DFT results

Q: What does r2SCAN give for MgCdZnS3 (P63mc)?
A: The ΔHf is -1.12 eV atom⁻¹.

Q: What does LAK give for Te2As2Se (R-3m) (remark: doubtful: it includes the strain energy of another functional's geometry)?
A: The ΔHf is 0.10 eV atom⁻¹.

Q: What does PBEsol give for Ag4PtCu3 (C2/m)?
A: The ΔHf is 0.07 eV atom⁻¹.

Q: What does PBEsol give for TaNb2 (Cmmm)?
A: The ΔHf is 0.00 eV atom⁻¹.

Q: What does r2SCAN give for Mg2SbAs3 (Cmc21)?
A: The ΔHf is -0.35 eV atom⁻¹.

Q: What does MACE-MPA-0 (machine-learned potential) give for Zr2MnNi2 (Immm)?
A: The ΔHf is -0.31 eV atom⁻¹.

Q: What does r2SCAN+D3(BJ) give for magnesium metastannate (P4mm)?
A: The ΔHf is -1.99 eV atom⁻¹.

Q: What does LDA give for NbTiMoS6 (P3m1) (remark: doubtful: it includes the strain energy of another functional's geometry)?
A: The ΔHf is -1.17 eV atom⁻¹.

Task: estimate the SevenNet-0 (machine-learned potential) result for MnInAsSe (R3m) (remark: not the ground state).
Answer: ΔHf -0.26 eV atom⁻¹

Task: estimate the optPBE-vdW result for Pd2AgSn (P4/mmm) (remark: doubtful: it relaxed to a cell whose proportions differ from the given one's by over 8%).
Answer: ΔHf -0.31 eV atom⁻¹

Task: estimate the MACE-MPA-0 (machine-learned potential) result for TaTi2O6 (P-31m) (P-31m order with 33% unlike pairs).
Answer: ΔHf -3.03 eV atom⁻¹

Q: What does LDA give for AlIn3Ga4P6Sb2 (Pm) (remark: doubtful: it includes the strain energy of another functional's geometry)?
A: The ΔHf is -0.23 eV atom⁻¹.

Task: estimate the r2SCAN result for TaTi2 (Fd-3m).
Answer: ΔHf 0.19 eV atom⁻¹

Q: What does r2SCAN give for Sr2TiBiS6 (R-3)?
A: The ΔHf is -1.38 eV atom⁻¹.

Task: estimate the r2SCAN result for lanthanum tungsten nitride (C2/m).
Answer: ΔHf -1.13 eV atom⁻¹

Task: estimate the r2SCAN+D3(BJ) result for Mo3NbSe8 (P-6m2).
Answer: ΔHf -0.80 eV atom⁻¹

Task: estimate the BEEF-vdW result for SrCu2Ga2 (P4/nmm) (remark: doubtful: it includes the strain energy of another functional's geometry).
Answer: ΔHf -0.28 eV atom⁻¹

Q: What does r2SCAN+D3(BJ) give for TaNb2Se6H3 (Cc)?
A: The ΔHf is -0.87 eV atom⁻¹.

Task: estimate the r2SCAN+D3(BJ) result for CCl3F3Sn (C2/m).
Answer: ΔHf -1.38 eV atom⁻¹

Task: estimate the r2SCAN result for NiSi2P3 (Cm) (Cm order).
Answer: ΔHf -0.27 eV atom⁻¹

Q: What does r2SCAN-L give for SiNiGe (Pnma) (remark: doubtful: it includes the strain energy of another functional's geometry)?
A: The ΔHf is -0.02 eV atom⁻¹.

Q: What does MACE-MPA-0 (machine-learned potential) give for TiCuAl2 (P4/mmm) (remark: doubtful: it relaxed to a cell whose proportions differ from the given one's by over 8%)?
A: The ΔHf is -0.34 eV atom⁻¹.

Q: What does r2SCAN give for sodium tellurate(VI) (I4/mmm)?
A: The ΔHf is -1.53 eV atom⁻¹.
Measurements on Na2TeO4 (phase not stated) find a formation enthalpy of -313 kcal/mol (298 K).

Q: What does r2SCAN give for LaTlS2 (R-3m)?
A: The ΔHf is -1.76 eV atom⁻¹.